We ran HSE06@PBE on a two-dimensional (2D) nanosheet of epsilon-gallium(II) selenide (layer count 4) and found that its electron affinity is 3.74 eV. Measurements on GaSe (phase not stated) find an electron affinity of 3.35 eV.

When a neutral gallium vacancy defect (VGa) (site 4 of 4) in ordered In0.2Ga0.8Sb (Cm) (30-atom supercell, elemental reference states) is calculated with GGA-PBEsol (remark: doubtful), the defect formation energy is 1.36 eV.

When a neutral titanium vacancy defect (VTi) (site 1 of 2) in Ti2Si3C5 (R3m) (40-atom simulation cell) is calculated with GGA-PBEsol, the calculated widest band gap in the vicinity of the Fermi level is 0.297 eV and the calculated energy gap between occupied and unoccupied states is 0.297 eV.

We ran GGA-PBEsol on a neutral carbon vacancy defect (VC) in calcite calcium carbonate (R-3c) (40-atom supercell, elemental reference states) and found that its defect formation energy is 6.64 eV.

We ran rev-vdW-DF2 on a sheet of FeCl3 (P312) (2 layers) and found that its electron affinity is 6.99 eV.

When a two-dimensional (2D) nanosheet of bismuth(III) telluride (R-3m) (layer count 2) is calculated with PBE+D3(BJ), the average nearest-neighbor distance ⟨dNN⟩ is 3.093 Å, the thickness between the outermost atoms is 17.72 Å and the average interlayer spacing is 10.17 Å.

We ran r²SCAN on Fe2CoNiB2 (Fmm2) and found that its electronic density of states near the Fermi level (within about 0.2 eV) is 0.566 states/eV per atom, its spin polarization near the Fermi level is -52.59 % and its largest single-site spin moment (m_max) is 2.296 μB.

When ordered Al0.25In0.75As (P-43m) is calculated with PET-MAD-S 1.6 (machine-learned potential), the G_VRH is 28.26 GPa, the modulus of elasticity (Hill average) is 73.00 GPa, the alloy formation enthalpy from the F-43m parent compounds InAs and AlAs is 9.351 meV atom⁻¹, the VRH Poisson's ratio is 0.292, the hardness (Vickers, empirical estimate) is 4.267 GPa and the vL (polycrystal) is 4.309 km/s.

When S substituting for B in Re7B3 (P63mc) (8.33% S) is calculated with r²SCAN, the electronic density of states near the Fermi level (within about 0.4 eV) is 0.508 states/eV per atom.

When half-Heusler NiMnSb is calculated with GGA-PBEsol, the electronic density of states near the Fermi level (within about 0.4 eV) is 0.304 states/eV per atom, the spin polarization near the Fermi level is 65.73 % and the largest single-site spin moment (m_max) is 3.617 μB. Experiment gives it an ordered moment of 3.85 μB (half-Heusler, for Mn, spin moment only, XMCD sum rules).

We ran optB88-vdW on a (110) surface slab of tantalum tetratelluride (approximately 9 Å thick) and found that its electron work function is 4.09 eV.

When a neutral selenium-on-tellurium antisite defect (SeTe) in NiTeSe (P3m1) (27-atom supercell, elemental reference states) is calculated with optB88-vdW (remark: doubtful: it includes the strain energy of another functional's geometry), the defect formation energy is -0.37 eV.